polar orthorhombic (Pca21) Hf0.5Zr0.5O2 with S on 3.12% of the anion sites, fully relaxed, one Hf16Zr16O62S2 SQS, uniform switching through the tetragonal P4_2/nmc structure
functional: r²SCAN+rVV10
remark: this method missed its lab check; the tetragonal structure is distorted; real films switch at far lower fields
intrinsic coercive field from max. dE/dP along the path, forward switching: 16.1 MV/cm
theoretical intrinsic coercivity from the steepest slope of the polarization-reversal path, backward: 17.1 MV/cm

polar orthorhombic (Pca21) HfO2 with Ba on 3.12% of the cation sites and compensating vacancies on 1.56% of the O sites, (001)-oriented film at 0% epitaxial strain, biaxial, one Hf31BaO63 special quasirandom structure, uniform switching through the Pbcm phase, oxygen ions passing through the cation planes
functional: LDA
remark: the same calculation in r2SCAN+rVV10 missed its lab check; real films switch at far lower fields
intrinsic coercive field from max. dE/dP along the path, forward switching: 21.4 MV/cm
theoretical intrinsic coercivity from the steepest slope of the polarization-reversal path, backward: 19.7 MV/cm